Calculated properties

DFT-PBE gives trigonal Li2ZrP2 (space group P-3m1, trigonal) an atomic volume of 17.0 A^3/atom. DFT-r2SCAN predicts that Li5CrS3 (space group P4/nmm) has a magnetization M of 0.00 μB/atom. DFT-PBE predicts that tetragonal CsCuWS4 (space group I-4, tetragonal) has a ΔEf of -0.79 eV atom⁻¹. DFT-HSE06 predicts that monoclinic RbTlO (space group C2/m, monoclinic) has a ΔEf of -0.89 eV atom⁻¹.